According to DFT-PBE, Y$_{2}$Pt$_{2}$Sn (space group P4/mbm, tetragonal) has a theoretical density of 10.23 g/cm3, an E$_{coh}$ of 5.65 eV/atom and a total density of states (TDOS) at E$_{F}$ of 0.46 per eV per atom.

According to r2SCAN+rVV10, CsHgCl$_{2}$F (space group I4/mcm, tetragonal) has a formation enthalpy of -1.72 eV/atom.

According to r2SCANh, LiThNSe (space group P4/nmm, tetragonal) has a volume of 18.9 Å^3/atom.

According to DFT (r2SCAN), LiCr$_{5}$S$_{8}$ (space group C2/m, monoclinic) has a largest atom-resolved magnetic moment of 2.76 μ_B, a magnetization of 0.00 T and an energy of the lowest non-ferromagnetic order relative to the ferromagnetic state of -28 meV per magnetic atom.

According to DFT (r2SCAN), CeCrO2N (space group #62) has a maximum altermagnetic spin splitting of 0.16 eV, an avg. altermagnetic splitting ΔE$_{avg}$ of 0.027 eV and an altermagnetic (AM) stabilisation energy ΔE = min(E$_{non}$-AM) − min(E$_{AM}$) of 6.0 meV per magnetic atom.

At the r2SCAN+rVV10 level, Al$_{3}$Cl (space group P3m1, trigonal) shows a calculated E$_{g}$ of 0.00 eV.

At the r2SCAN+U level, Cu$_{3}$Fe$_{4}$ThO$_{12}$ (space group Im-3, cubic) shows a magnetic moment per atom of 0.00 μ_B/atom.

According to AFQMC on the volume (with the RPA's size correction and r2SCAN+rVV10's curve), B2S2O9 (space group C2) has a V$_{AFQMC}$ of 10.66 Å^3/atom.

According to r2SCAN+rVV10, BaZnBr$_{4}$ (space group P-42$_{1}$c, tetragonal) has a formation enthalpy of -1.77 eV/atom.

At the r2SCAN+U level, Fe$_{3}$CrO$_{6}$ (space group R-3, rhombohedral) shows a magnetic moment per atom of 0.20 μ_B/atom.

According to r2SCAN+rVV10, PbSnMo$_{2}$S$_{6}$ (space group P1, triclinic) has a formation enthalpy of -0.81 eV/atom.

At the LDA against the same mixture level, Pb$_{2}$LuNbO$_{6}$ (space group R3, rhombohedral) (compare: mixture) shows a ΔE$_{LDA}$ vs. competing-phase mixture of 20 meV/atom.

According to r2SCAN+U, Rb$_{2}$MgCrF$_{6}$ (space group P4/mbm, tetragonal) (remark: the magnetic order is undecided) has a largest atom-resolved magnetic moment of 3.11 μ_B, a magnetization of 0.33 T and an energy of the lowest non-ferromagnetic order relative to the ferromagnetic state of 0.0 meV per magnetic atom.

According to hybrid DFT (HSE06), GdU$_{2}$O$_{5}$F (space group Imm2, orthorhombic) has a volume of 13.7 Å^3/atom.

According to DFT (r2SCAN), NaZnN (space group P6$_{3}$mc, hexagonal) has a magnetic moment per atom of 0.00 μ_B/atom.

According to DFT (r2SCAN), ordered Zr$_{0.5}$Ti$_{0.5}$Os (space group Fm-3m, cubic) has a magnetic moment per atom of 0.00 μ_B/atom.